{"compound": "hydrogenated amorphous silicon carbonitride (a-SiCN:H, 39 at.% H, Si36N22C28H54 cell)", "system": "reaction Si-C + H2O → Si-OH + H-C of one molecule with one Si-C bond, for one representative 1.9 Å Si–C bond, attacked Si coordinated by 1 N and 3 C, leaving C by 1 H and 3 Si, at 104°, 110° and 121° to the breaking bond", "method": "r²SCAN on r²SCAN+rVV10 geometries", "remark": "not checked against measurements; the glass is a bond-switching model", "E(pre-reaction complex) − E(empty glass) − E(free molecule) [eV]": 0.21}